Calculated properties

monoclinic Li2N2S3O3 (C2, no. 5), +2% uniaxial strain along [100]
functional: DFT-r2SCAN
volume per atom: 14.7 Å^3/atom